Calculated properties

When SiMe3(NHSiMe3) adsorbed on a free monolayer of WSe2 (coverage 0.66 per nm², intact) is calculated with ωB97M-V//r²SCAN+rVV10 (remark: not checked against measurements), the adsorption energy (negative if bound) is -0.66 eV.
We ran r²SCAN+rVV10 on rev-vdW-DF2 geometries on an ordered monolayer of the thiol C6HF5S (R-SH → RS* + ½ H2, R = pentafluorophenyl) on pristine Ag(111) (3.97 molecules per nm², 2 per cell) (remark: this kind of calculation missed its lab check; without the metal adatoms that real thiolates bind; such changes were mostly too negative) and found that its change in work function on coating is 1.08 eV.
When an O atom (neighbours Zn at 1.90 Å (which has 3 O), Zn at 1.95 Å (4 O), Zn at 1.98 Å (4 O), Zn at 2.09 Å (4 O); 2.61 Å from the defect) at an O vacancy (charge +2; the missing O was bonded to 2 In and 2 Zn; nearest metals Zn at 2.1 Å, In at 2.2 Å, In at 2.6 Å, Zn at 2.8 Å and Zn at 3.1 Å) in amorphous In-Ga-Zn oxide (In:Ga:Zn = 5:1:6) (1 eV broadening, energy scale calibrated to ZnO's measured peak) is calculated with r²SCAN with half a core hole (remark: not checked against measurements; a learned potential made the glass), the peak cross-section of the O K-edge absorption (1st of 2 peaks) is 1.15 Mb and the peak cross-section of the O K-edge absorption (2nd of 2 peaks) is 1.00 Mb.
We ran ωB97M-V//ωB97X-D3(BJ) on the gas-phase silylation reaction Ti(CH3)Cl3 + SiH2Cl2 → Ti(SiHCl2)Cl3 + CH4 (remark: not checked against measurements) and found that its reaction enthalpy at 298 K is 0.0 kJ/mol, its Gibbs energy of reaction at 100 °C and 1 bar is 9.1 kJ/mol, its Gibbs energy of reaction at 200 °C and 1 bar is 13.3 kJ/mol, its Gibbs energy of reaction at 300 °C and 1 bar is 17.9 kJ/mol and its Gibbs energy of reaction at 400 °C and 1 bar is 22.7 kJ/mol.